r2SCAN predicts that polar orthorhombic (Pca21) Hf0.5Zr0.5O2 with In on 6.25% of the cation sites and Ta on 6.25% of the cation sites (stress-free, one quasi-random Hf14Zr14In2Ta2O64 cell, single domain, axis 1 the long one and 3 along the polarization as counted from fluorite) (remark: not checked against measurements) has a stiffness tensor element c44 of 89 GPa, a stiffness tensor element c55 of 83 GPa and a stiffness tensor element c66 of 124 GPa.
PBEsol predicts that the polar Pca2₁ phase of HfO2 with 6.25 cat.% Sr and compensating vacancies on 3.12% of O sites ((001) film at +2% biaxial strain, one quasi-random Hf30Sr2O62 cell, single domain, axis 1 the long one and 3 along the polarization as counted from fluorite) (remark: not checked against measurements) has a stiffness tensor element c44 of 78 GPa, a stiffness tensor element c55 of 56 GPa and a stiffness tensor element c66 of 86 GPa.
PBEsol gives FE o-phase ZrO2 (Pca2_1) containing clusters of adjacent substitutional La atoms (12.5% of cations) and compensating O vacancies (3.12% of O sites) (stress-free, Zr28La4O62 cell, single domain, axis 1 the long one and 3 along the polarization as counted from fluorite) (remark: not checked against measurements; the polar phase is strongly distorted) a stiffness tensor element c44 of 59 GPa, a stiffness tensor element c55 of 48 GPa and a stiffness tensor element c66 of 78 GPa.
LDA predicts that the polar Pca2₁ phase of Hf0.5Zr0.5O2 with 3.12 cat.% Ca and compensating vacancies on 1.56% of O sites ((111) film at +3% biaxial strain, one quasi-random Zr16Hf15CaO63 cell, single domain, axis 1 the long one and 3 along the polarization as counted from fluorite) (remark: not checked against measurements) has a stiffness tensor element c44 of 72 GPa, a stiffness tensor element c55 of 56 GPa and a stiffness tensor element c66 of 91 GPa.
LDA gives the polar Pca2₁ phase of HfO2 with 3.12 cat.% Ba and compensating vacancies on 1.56% of O sites ((001) film at +3% biaxial strain, one quasi-random Hf31BaO63 cell, single domain, axis 1 the long one and 3 along the polarization as counted from fluorite) (remark: not checked against measurements) a stiffness tensor element c44 of 83 GPa, a stiffness tensor element c55 of 62 GPa and a stiffness tensor element c66 of 96 GPa.
LDA predicts that the polar Pca2₁ phase of Hf0.5Zr0.5O2 with 18.8 cat.% Bi and compensating vacancies on 4.69% of O sites (stress-free, one quasi-random Hf13Zr13Bi6O61 cell, single domain, axis 1 the long one and 3 along the polarization as counted from fluorite) (remark: not checked against measurements; the polar phase is strongly distorted) has a stiffness tensor element c44 of 66 GPa, a stiffness tensor element c55 of 66 GPa and a stiffness tensor element c66 of 73 GPa.
r2SCAN+rVV10 gives the polar Pca2₁ phase of ZrO2 with 3.12 cat.% Ba and compensating vacancies on 1.56% of O sites ((111) film at 0% biaxial strain, one quasi-random Zr31BaO63 cell, single domain, axis 1 the long one and 3 along the polarization as counted from fluorite) (remark: not checked against measurements) a stiffness tensor element c44 of 85 GPa, a stiffness tensor element c55 of 83 GPa and a stiffness tensor element c66 of 113 GPa.
LDA predicts that the polar Pca2₁ phase of ZrO2 with 6.25 cat.% Al and compensating vacancies on 1.56% of O sites ((001) film at +1% biaxial strain, one quasi-random Zr30Al2O63 cell, single domain, axis 1 the long one and 3 along the polarization as counted from fluorite) (remark: not checked against measurements) has a stiffness tensor element c44 of 63 GPa, a stiffness tensor element c55 of 43 GPa and a stiffness tensor element c66 of 88 GPa.
LDA gives polar orthorhombic (Pca21) HfO2 with Ti on 6.25% of the cation sites ((111) film at -2% biaxial strain, one quasi-random Hf30Ti2O64 cell, single domain, axis 1 the long one and 3 along the polarization as counted from fluorite) (remark: not checked against measurements) a stiffness tensor element c44 of 97 GPa, a stiffness tensor element c55 of 110 GPa and a stiffness tensor element c66 of 153 GPa.
PBEsol gives the polar Pca2₁ phase of Hf0.5Zr0.5O2 with 3.12 cat.% Ba and compensating vacancies on 1.56% of O sites ((001) film at +1% biaxial strain, one quasi-random Zr16Hf15BaO63 cell, single domain, axis 1 the long one and 3 along the polarization as counted from fluorite) (remark: not checked against measurements) a stiffness tensor element c44 of 81 GPa, a stiffness tensor element c55 of 74 GPa and a stiffness tensor element c66 of 103 GPa.
r2SCAN gives the polar Pca2₁ phase of HfO2 with 6.25 cat.% Y and compensating vacancies on 1.56% of O sites (stress-free, one quasi-random Hf30Y2O63 cell, single domain, axis 1 the long one and 3 along the polarization as counted from fluorite) (remark: not checked against measurements) a stiffness tensor element c44 of 90 GPa, a stiffness tensor element c55 of 81 GPa and a stiffness tensor element c66 of 121 GPa.
PBEsol gives polar orthorhombic (Pca21) ZrO2 with Ca on 3.12% of the cation sites, compensating vacancies on 1.56% of the O sites and uncompensated vacancies on 1.56% of the O sites (stress-free, one quasi-random Zr31CaO62 cell, single domain, axis 1 the long one and 3 along the polarization as counted from fluorite) (remark: not checked against measurements) a stiffness tensor element c44 of 75 GPa, a stiffness tensor element c55 of 75 GPa and a stiffness tensor element c66 of 105 GPa.
r2SCAN+rVV10 gives polar orthorhombic (Pca21) HfO2 with Sc on 6.25% of the cation sites and compensating vacancies on 1.56% of the O sites ((111) film at 0% biaxial strain, one quasi-random Hf30Sc2O63 cell, single domain, axis 1 the long one and 3 along the polarization as counted from fluorite) (remark: not checked against measurements) a stiffness tensor element c44 of 91 GPa, a stiffness tensor element c55 of 91 GPa and a stiffness tensor element c66 of 129 GPa.
r2SCAN predicts that the polar Pca2₁ phase of Hf0.5Zr0.5O2 with 6.25 cat.% Sc and compensating vacancies on 1.56% of O sites ((111) film at +3% biaxial strain, one quasi-random Hf15Zr15Sc2O63 cell, single domain, axis 1 the long one and 3 along the polarization as counted from fluorite) (remark: not checked against measurements) has a stiffness tensor element c44 of 68 GPa, a stiffness tensor element c55 of 10 GPa and a stiffness tensor element c66 of 72 GPa.
LDA gives polar orthorhombic (Pca21) HfO2 with Ti on 9.38% of the cation sites (stress-free, one quasi-random Hf29Ti3O64 cell, single domain, axis 1 the long one and 3 along the polarization as counted from fluorite) (remark: not checked against measurements) a stiffness tensor element c44 of 92 GPa, a stiffness tensor element c55 of 94 GPa and a stiffness tensor element c66 of 139 GPa.
r2SCAN gives polar orthorhombic (Pca21) Hf0.5Zr0.5O2 with Be on 9.38% of the cation sites and compensating vacancies on 4.69% of the O sites (stress-free, one quasi-random Zr15Hf14Be3O61 cell, single domain, axis 1 the long one and 3 along the polarization as counted from fluorite) (remark: not checked against measurements) a stiffness tensor element c44 of 72 GPa, a stiffness tensor element c55 of 73 GPa and a stiffness tensor element c66 of 91 GPa.
LDA gives polar o-ZrO2 co-doped on the cation sublattice with Gd (3.12%) and Nb (3.12%) (stress-free, one quasi-random Zr30GdNbO64 cell, single domain, axis 1 the long one and 3 along the polarization as counted from fluorite) (remark: not checked against measurements) a stiffness tensor element c44 of 85 GPa, a stiffness tensor element c55 of 92 GPa and a stiffness tensor element c66 of 128 GPa.
PBEsol gives polar orthorhombic (Pca21) HfO2 with Sc on 6.25% of the cation sites and F on 3.12% of the anion sites (stress-free, one quasi-random Hf30Sc2O62F2 cell, single domain, axis 1 the long one and 3 along the polarization as counted from fluorite) (remark: not checked against measurements) a stiffness tensor element c44 of 89 GPa, a stiffness tensor element c55 of 90 GPa and a stiffness tensor element c66 of 128 GPa.
LDA predicts that polar o-HfO2 co-doped on the cation sublattice with Ba (6.25%) and Mo (6.25%) (stress-free, one quasi-random Hf28Ba2Mo2O64 cell, single domain, axis 1 the long one and 3 along the polarization as counted from fluorite) (remark: not checked against measurements) has a stiffness tensor element c44 of 82 GPa, a stiffness tensor element c55 of 78 GPa and a stiffness tensor element c66 of 113 GPa.
HSE06 predicts that polar orthorhombic (Pca21) ZrO2 with Y on 12.5% of the cation sites, Ti on 6.25% of the cation sites and compensating vacancies on 3.12% of the O sites (stress-free, one quasi-random Zr26Y4Ti2O62 cell, single domain, axis 1 the long one and 3 along the polarization as counted from fluorite) (remark: not checked against measurements; the polar phase is strongly distorted) has a stiffness tensor element c44 of 71 GPa, a stiffness tensor element c55 of 61 GPa and a stiffness tensor element c66 of 81 GPa.
PBEsol gives the polar Pca2₁ phase of HfO2 with 3.12 cat.% Mg and compensating vacancies on 1.56% of O sites ((001) film at 0% biaxial strain, one quasi-random Hf31MgO63 cell, single domain, axis 1 the long one and 3 along the polarization as counted from fluorite) (remark: not checked against measurements) a stiffness tensor element c44 of 85 GPa, a stiffness tensor element c55 of 84 GPa and a stiffness tensor element c66 of 122 GPa.
LDA predicts that polar o-Hf0.5Zr0.5O2 co-doped on the cation sublattice with Ca (6.25%) and Nb (12.5%) (stress-free, one quasi-random Hf13Zr13Nb4Ca2O64 cell, single domain, axis 1 the long one and 3 along the polarization as counted from fluorite) (remark: not checked against measurements) has a stiffness tensor element c44 of 84 GPa, a stiffness tensor element c55 of 90 GPa and a stiffness tensor element c66 of 128 GPa.
LDA predicts that polar orthorhombic (Pca21) HfO2 with Zr on 50% of the cation sites, with the dopants filling adjacent cation planes in turn, normal to the polar phase's b axis (stress-free, Hf16Zr16O64 cell, single domain, axis 1 the long one and 3 along the polarization as counted from fluorite) (remark: not checked against measurements) has a stiffness tensor element c44 of 91 GPa, a stiffness tensor element c55 of 98 GPa and a stiffness tensor element c66 of 138 GPa.
HSE06 predicts that Hf0.5Zr0.5O2 in the polar orthorhombic (Pca2₁) phase with anion-site N (6.25%) and compensating vacancies on 3.12% of the O sites (stress-free, one quasi-random Hf16Zr16O58N4 cell, single domain, axis 1 the long one and 3 along the polarization as counted from fluorite) (remark: not checked against measurements) has a stiffness tensor element c44 of 78 GPa, a stiffness tensor element c55 of 73 GPa and a stiffness tensor element c66 of 102 GPa.